hexagonal WMo3S8 (tungsten molybdenum sulfide) in P-6m2, -0.8% biaxial strain in the (0001) plane | rVV10 (remark: without LO-TO splitting) | highest-frequency Γ mode without LO–TO splitting: 449 cm⁻¹
orthorhombic ScTaB2 (scandium tantalum boride) in Pmn21, +1.5% uniaxial strain along [010], other dimensions held | AM05 | density of states N(E) averaged over approximately E_F ± 0.2 eV: 0.512 states/eV per atom
monoclinic TaNbO5 (tantalum niobium oxide) in P2/m, -1% biaxial strain in the (100) plane | r2SCAN meta-GGA | longest O–X distance (X = first-shell neighbor): 2.110 Å | strain perpendicular to the (100) plane: 0.725 %
tetragonal Sn2STe in P4/nmm, at 3 GPa | PET-MAD-S 1.6 (machine-learned potential) | V/N: 27.1 Å^3/atom